We ran optB88-vdW//r²SCAN+rVV10 on the reaction Ru(chd)(CO)3 → RuC8H7O2* + H* + CO* (in which further bonds part too; Ru(chd)(CO)3 = tricarbonyl(1,3-cyclohexadiene)ruthenium) on clean Cu(111) (0.88 nm² cell) (remark: r2SCAN+rVV10 missed its lab check on barriers) and found that its transition-state level, with the zero of energy at the separated reactants is 0.67 eV.

We ran rev-vdW-DF2//r²SCAN+rVV10 on the reaction Hf(OtBu)4 → C16H35HfO4* + H* (by C-H scission; Hf(OtBu)4 = tetrakis(tert-butoxo)hafnium) at a full inhibitor layer of butanal (bound by butanal → C4H7O* + ½ H2; 3.8 per nm²), less one molecule per cell, on clean Ru(0001) (1.57 nm² cell) (remark: not checked against measurements) and found that its transition-state level, with the zero of energy at the separated reactants is 0.09 eV, its reaction barrier from the adsorbed state is 1.09 eV, its E_TS(inhibited) − E_TS(uninhibited), each at its best site is 1.64 eV and its energy change of reaction from isolated reactants to adsorbed products is -0.56 eV.